First-principles data

single Cu adatom on a 1-ML pseudomorphic Ru overlayer on W(110) | r2SCAN+rVV10 (remark: this method missed its lab check on metal adatoms; the slab's magnetism may be an artefact; the clean slab's structure differs between functionals; the added element's arrangement is assumed) | adsorption energy from the free atom (negative if bound) -6.019 eV
beta-Ga2O3 (space group C2/m), Sr_Ga, direction-averaged, octahedral Ga position, defect charge -1, N_defect = 1 x 10^20 cm^-3, carrier scattering of phonons omitted | HSE06 (partly with r2SCAN force constants) + T-matrix and Boltzmann transport (remark: the same calculation in r2SCAN missed its lab check on dopants that give free carriers; the defect's scattering is probably a little low) | lattice thermal conductivity at 300 K (free paths limited by boundaries to 20 nm) 4.86 W/(m K) | lattice thermal conductivity at 300 K (free paths limited by boundaries to 100 nm) 7.21 W/(m K) | lattice thermal conductivity at 300 K (free paths limited by boundaries to 1000 nm) 10.4 W/(m K)
HfO2 (space group Pca21), C on O's site next to Ti on Hf's site, charge +1, spin 1/2, on the O site with 3 Hf at a mean 2.10 Å, about C1 symmetry, nucleus: O with 2 Hf at 2.03 to 2.08 Å and 1 Ti at 2.17 Å, 2.78 Å from the atom with the most spin | r2SCAN on HSE06 geometries (remark: this charge is never the stable one; the electron may be partly the host's own) | quadrupole coupling eQVzz/h of ¹⁷O -1.79 MHz | net spin on the atom (in its Voronoi cell) 0.023 electrons
amorphous indium-gallium oxide (2:1 In:Ga), O atom (of a hydroxyl; neighbours In at 2.09 Å (which has 6 O), In at 2.32 Å (6 O), In at 2.39 Å (7 O); H at 0.986 Å; 0.99 Å from the defect) at interstitial H (charge -1; as a hydroxyl; nearest metals In at 2.1 Å, In at 2.4 Å, In at 2.4 Å, In at 2.7 Å and In at 2.8 Å) | HSE06 on r2SCAN geometries (remark: such values missed their lab check; a learned potential made the glass; the structure isn't a minimum in HSE06; it may ionize in a larger cell; metals trap two of the electrons, and in HSE06 such forms are almost never as stable as charge +1) | quadrupole coupling C_Q of ¹⁷O -5.98 MHz | field-gradient asymmetry η 0.58